N incorporated on the Te sublattice adjacent to the H interstitial in zincblende ZnTe (charge 0, C3v symmetry, local vibrational mode: the 3rd highest of 5, 2-fold degenerate) was studied in RPBE at r2SCAN's lattice, where its harmonic wavenumber for a supercell of 64 lattice sites with single-k-point sampling equals 474 1/cm. Within r2SCAN (VASP), Au-site Ir at the (111) ISF in Au in No. 225 is found to have a relaxation volume at a bulk-like site far from the fault plane of -3.8 Å³. Within RPBE ΔSCF on r2SCAN+rVV10 geometries, an N atom (bonded to O, and to 3 Cu of the surface) of intact adsorbed NO on adsorbate-free Cu (111) facet (coverage 1.14 per nm²) (remark: not checked against measurements) is found to have a XPS chemical shift of N 1s vs. N bonded to 3 H in NH3(g) (adsorbate-free surface work function added) of -1.64 eV. Within r2SCAN, a Zn atom (bonded to 4 O and 1 H; to 5 O without the defect; 1.99 Å from the defect) at an O vacancy holding two H (charge 0; as two H on metals; the missing O was bonded to 3 In and 1 Zn; nearest metals Zn at 2.1 Å, In at 2.2 Å, In at 2.3 Å, In at 2.5 Å and Zn at 3.1 Å) in amorphous In-Ga-Zn oxide (In:Ga:Zn = 4:2:3) (remark: not checked against measurements; a learned potential made the glass; with the core hole its sign may differ) is found to have a Zn 1s binding energy shift without final-state effects, relative to the Zn average in the defect-free film of -0.01 eV and an initial-state Zn 1s core-level binding energy shift relative to the same atom in the defect-free structure of 0.52 eV.